Computed values

Within r2SCAN, Y5Ru2Ga in I4/mcm, #140 is found to have a magnetisation of 0.017 T and a spin polarisation at Fermi level of 1 %.